Calculated properties

| formula | case | functional | remark | E_diss at 0 K [eV] |
|---|---|---|---|---|
| the gas-phase dissociation Co(CO)2(NO)(CNMe)⁺ → Co(CO)2(NO)⁺ + CNMe | CNMe: methyl isocyanide | ωB97M-V//ωB97X-D3(BJ) | not checked against measurements; far from the other functionals; spin-contaminated | 1.96 |
| gas-phase dissociation GeCpMe3⁻ (in loosely held pieces) → GeCpMe2⁻ (rearranged) + CH3 | - | ωB97M-V//ωB97X-D3(BJ) | not checked against measurements; the ion is at best metastable | 1.11 |
| PtOF⁻(g) → PtO(g) + F⁻(g) | - | ωB97M-V//ωB97X-D3(BJ) | not checked against measurements | 4.18 |
| the gas-phase dissociation VO2Cl⁺ → VOCl⁺ + O | - | ωB97M-V//ωB97X-D3(BJ) | not checked against measurements; unsure, as CCSD(T) disagrees; the double hybrid and the other functionals disagree | 2.65 |